NbW₂CN₂ (space group P-6m2, No. 187), (0001) plane strained biaxially by -2.4%, remaining dimensions unchanged / GGA-PBEsol / theoretical bandgap energy: 0.0 eV
cubic perovskite SrSnO₃ / GGA-PBEsol / ε_s: 77; vs expt.: SrSnO3 (perovskite, Pnma): static permittivity 18 (ceramic, 293 K, at 1 MHz)